DFT results

## a single Cr adatom on bare MgO(100)
HSE06//r2SCAN+rVV10 results
remark: the same calculation in r2SCAN+rVV10 missed its lab check on barriers
adatom migration barrier for hopping in the most favorable direction: 0.205 eV

## one Mn adatom on the Mo(110) surface biaxially compressed by 1.5%
RPBE results
remark: not checked against measurements
adatom migration barrier for hopping in the most favorable direction: 0.254 eV

## single Sn atom adsorbed on Ir(100)
PBEsol results
remark: the same calculation in r2SCAN+rVV10 missed its lab check on barriers
adatom migration barrier for hopping in the most favorable direction: 0.741 eV

## a single C adatom on monolayer 1T-ZrS2
r2SCAN+rVV10 results
remark: this method missed its lab check on barriers; the adatom is metastable, as it's lower once it enters or rearranges the surface; it may sink or react before it hops; a lower route may have been missed
adatom migration barrier for hopping in the most favorable direction: 1.387 eV

## single Ga atom adsorbed on the pristine β-Si₃N₄(0001) surface
rev-vdW-DF2 results
remark: the same calculation in r2SCAN+rVV10 missed its lab check on barriers; the adatom is metastable, as it's lower once it enters or rearranges the surface; the surface is metastable, as it has a lower form
adatom migration barrier for hopping in the most favorable direction: 0.427 eV

## single Pb atom adsorbed on Al(111)
r2SCAN+rVV10 results
remark: this method missed its lab check on barriers
adatom migration barrier for hopping in the most favorable direction: 0.032 eV

## a single Zn adatom on bare RuAl(110)
rev-vdW-DF2 results
remark: the same calculation in r2SCAN+rVV10 missed its lab check on barriers
adatom migration barrier for hopping in the most favorable direction: 0.298 eV
hopping barrier in the direction with the second-lowest diffusion barrier: 0.602 eV

## a single Cr adatom on Ta(100)
r2SCAN+rVV10 results
remark: this method missed its lab check on barriers; functionals disagree on its spin
adatom migration barrier for hopping in the most favorable direction: 1.005 eV

## single Os atom adsorbed on Au(111)
r2SCAN+rVV10 results
remark: this method missed its lab check on barriers
adatom migration barrier for hopping in the most favorable direction: 0.131 eV
energy barrier for the exchange mechanism with a surface atom: 0.659 eV

## a single Ru adatom on Pt(111) under 3% of biaxial compression
RPBE results
remark: not checked against measurements
adatom migration barrier for hopping in the most favorable direction: 0.154 eV

## single Au atom adsorbed on W(211)
PBEsol results
remark: the same calculation in r2SCAN+rVV10 missed its lab check on barriers
adatom migration barrier for hopping in the most favorable direction: 0.310 eV
hopping barrier in the direction with the second-lowest diffusion barrier: 0.557 eV

## a single Ni adatom on Cu(100) under 1.5% of biaxial tension
r2SCAN+rVV10 results
remark: not checked against measurements
adatom migration barrier for hopping in the most favorable direction: 0.715 eV
energy barrier for the exchange mechanism with a surface atom: 0.653 eV